First-principles data

compound & symmetry & system & functional & remark & result \\
\hline
alpha-quartz silica & No. 154 & (V_{O}–F_{O}) defect complex, N↑ − N↓ equivalent to 0 μB at q = +3 and 1 μB at q = +2, higher-lying local minimum at q = +3 & r²SCAN & one charge is never the lowest (negative U); the pair isn't bound at some charges; an unsure charge correction; one vibration describes it poorly; from an extrapolated curve; such values missed their lab check & dimensionless Huang–Rhys coupling constant S for the defect relaxing in charge state +3 from its charge +2 geometry 65 \\
monoclinic HfO2 & P21/c & interstitial Ni, net spin 1 μB at charge +1 and 0 μB at charge 0 & HISS & a lower electronic state was found; one vibration describes it poorly; such values missed their lab check & dimensionless Huang–Rhys coupling constant S for the defect relaxing in charge state +1 from its charge 0 geometry 80; effective phonon energy ħΩ in charge state +1, along the +1/0 configuration coordinate 20 meV; dimensionless Huang–Rhys coupling constant S for the defect relaxing in charge state 0 from its charge +1 geometry 82; effective phonon energy ħΩ in charge state 0, along the +1/0 configuration coordinate 23 meV \\
wurtzite gallium nitride & - & (S_{N}–F_{N}) defect complex, N↑ − N↓ equivalent to 0 μB at q = +3 and 1 μB at q = +2, higher-lying local minimum at q = +3 & HISS & one charge is never the lowest (negative U); the pair isn't bound at some charges; one vibration describes it poorly; such values missed their lab check & dimensionless Huang–Rhys coupling constant S for the defect relaxing in charge state +3 from its charge +2 geometry 54; effective phonon energy ħΩ in charge state +3, along the +3/+2 configuration coordinate 28 meV; effective phonon energy ħΩ in charge state +2, along the +3/+2 configuration coordinate 31 meV; PL FWHM (0 K, hole capture, initial charge +2) 0.50 eV \\
β-silicon nitride & - & (Hᵢ–Al_{Si}) defect complex, N↑ − N↓ equivalent to 0 μB at q = 0 and 1 μB at q = -1, higher-lying local minimum at q = 0 & HSE06 & a lower electronic state was found; one charge is never the lowest (negative U); one vibration describes it poorly; such values missed their lab check & dimensionless Huang–Rhys coupling constant S for the defect relaxing in charge state 0 from its charge -1 geometry 15; effective phonon energy ħΩ in charge state 0, along the 0/-1 configuration coordinate 329 meV; effective phonon energy ħΩ in charge state -1, along the 0/-1 configuration coordinate 59 meV \\